DFT results

Ag3Tb2RbTe5(021) surface (space group Cmcm) by r²SCAN+rVV10 -> surface energy γ 0.46 J/m²
Sn2SiS6 (space group Ibam) by G0W0@r²SCAN -> calculated Eg (G0W0) 3.21 eV
Be2MgSe3 (space group Cc) by r²SCAN+rVV10 -> heat of formation -1.06 eV atom⁻¹
Ga2Te3 (space group Cc), substitutional vanadium on the Ga site by the study of a defect (r²SCAN+rVV10, against HSE06's band edges) -> defect formation energy at mid-gap under the most favorable growth conditions 1.00 eV, defect formation energy at mid-gap on the lowest-energy site under the most favorable growth conditions 1.00 eV
SnY2I2 (space group R-3m) by r²SCAN+rVV10 -> magnetization M 0.00 μB per atom
MgKAs (space group P4/nmm) by r2SCAN -> heat of formation -0.85 eV atom⁻¹
defect chalcopyrite Ga2ZnTe4 (space group I-4) by DD-r²SCANH with spin-orbit coupling -> calculated bandgap 1.64 eV [experimental value: band gap = 1.35 eV (defect chalcopyrite, 298 K)]
Zr4Sc5N10(010) surface (space group C2/m) by r2SCAN -> electron work function 2.84 eV
CoBiO3 (space group Pnma) by r²SCAN+U -> B0 164 GPa
NiLa3(010) surface (space group Pnma), no spin by r²SCAN+rVV10 -> electron work function 2.79 eV
PtRb2C2 (space group P-3m1) by the study of doping limits (r²SCAN+rVV10, against HSE06's band edges) -> n-type doping limit (E_CBM − EF) -0.84 eV, p-type doping limit above the VBM 0.50 eV, max(n-type doping limit below CBM, p-type doping limit above VBM) 0.50 eV
GaKTe2 (space group I-42d) by HSE06 -> calculated smallest direct gap 2.12 eV, calculated fundamental gap including spin–orbit effects 1.98 eV
Mn3Mo3B4(113) surface (space group Amm2) by r2SCAN -> surface energy γ 2.92 J/m²
GaZnPt (space group Pnma) by r2SCAN -> volume 15.2 Å³/atom
Zn2InGaO5 (space group R3m) by r2SCAN -> heat of formation -1.82 eV atom⁻¹
Sn3KAs3(001) surface (space group Pnma) by r2SCAN (remark: on (001), C next to K, O to K and Sn) -> DFT-r2SCAN reaction barrier for CO2 dissociation from the adsorbed molecular precursor 1.21 eV, r2SCAN E_act for surface dissociation of CO2 (gas-phase initial state) 0.957 eV, r2SCAN final-state (FS) energy of CO2 split into neighbouring adsorbates 0.62 eV, r²SCAN transition state energy for dissociative chemisorption of CO2 0.96 eV